Calculated properties

r2SCAN run on DyCd2 (#191) finished: electric field gradient Vzz at Cd = 13.5 ×10²¹ V/m², electric field gradient asymmetry η at the cadmium nucleus = 0.00
HSE06 run on CsKTlCl3 (P21/m) finished: calculated bandgap = 4.3 eV